Simulation summary

cubic K2TaAlO6 (space group #225) (uniaxially strained by -1.5% along [001]) was studied in HSE06, where its density of states within about 0.2 eV of the Fermi energy equals 0.433 states/eV per atom, its E_strain equals 2.190 meV atom⁻¹ and its σ_uniaxial (tensile > 0) equals -4.083 GPa.
Within r²SCAN+rVV10, WPt2Se3Te3 (space group Cm) (at 4 GPa) is found to have a density of states within about 0.2 eV of the Fermi energy of 0.591 states/eV per atom, a Voigt–Reuss–Hill shear modulus of 30.51 GPa, a Young's modulus (Voigt–Reuss–Hill average) of 80.55 GPa and a ν_VRH of 0.320.
tetragonal ErAgTe2 (space group #113) (P = 4 GPa) was studied in mBEEF, where its density of states within about 0.2 eV of the Fermi energy equals 1.201 states/eV per atom, its DOS spin polarization near E_F equals -93.62 % and its largest single-site spin moment (m_max) equals 2.640 μ_B.
Ti3Pd5 (space group P4/mmm) (at 20 GPa) was studied in r2SCAN, where its density of states within about 0.2 eV of the Fermi energy equals 0.578 states/eV per atom.
monoclinic CrV3P4 (space group #6) was studied in r2SCAN, where its density of states within about 0.2 eV of the Fermi energy equals 0.515 states/eV per atom.
C15b MgLuNi4 was studied in HSE06, where its density of states within about 0.2 eV of the Fermi energy equals 0.373 states/eV per atom.
Within r2SCAN, tetragonal MoPtPdSi3 (space group #99) (P = 20 GPa) is found to have a density of states within about 0.2 eV of the Fermi energy of 0.604 states/eV per atom.
rhombohedral In2NSb (space group #160) (under +1.5% shear between [0001] and [11-20]) was studied in r2SCAN, where its density of states within about 0.2 eV of the Fermi energy equals 0.277 states/eV per atom, its avg. Fermi velocity v_F equals 5.117 10⁵ m/s, its E_strain equals 0.252 meV atom⁻¹ and its shear stress equals 0.214 GPa.